{"formula": "In-Ga-Zn oxide (amorphous, 5:1:3 metal atomic ratio)", "case": "nearest metal to an H on metal at an O vacancy holding two H (charge 0)", "xc": "LAK on r2SCAN geometries", "remark": "such values missed their lab check, which had only other elements; a learned potential made the glass; some sites include a lasting rearrangement of the glass", "absolute value of C_Q(¹¹⁵In), averaged over 6 In-occupied sites [MHz]": 282, "min abs(C_Q) for ¹¹⁵In over 6 sites where that atom is In [MHz]": 180, "max abs(C_Q) for ¹¹⁵In over 6 sites where that atom is In [MHz]": 437, "1σ width of the distribution of indium-115 quadrupolar coupling (C_Q) magnitudes over 6 In sites [MHz]": 103}
{"formula": "InGaZnO₄ (amorphous, low density, 5.53 g/cm³)", "case": "metal atom (of those within 4 Å) whose 1s level changes most at interstitial H (charge +1)", "xc": "r2SCAN", "remark": "such values missed their lab check, which had only other elements; a learned potential made the glass; some sites include a lasting rearrangement of the glass", "absolute value of C_Q(¹¹⁵In), averaged over 11 In-occupied sites [MHz]": 253, "min abs(C_Q) for ¹¹⁵In over 11 sites where that atom is In [MHz]": 163, "max abs(C_Q) for ¹¹⁵In over 11 sites where that atom is In [MHz]": 328, "1σ width of the distribution of indium-115 quadrupolar coupling (C_Q) magnitudes over 11 In sites [MHz]": 47, "mean abs(C_Q) of ¹¹⁵In bonded to 5 O (7 sites) [MHz]": 272, "mean abs(C_Q) of ¹¹⁵In bonded to 6 O (4 sites) [MHz]": 220}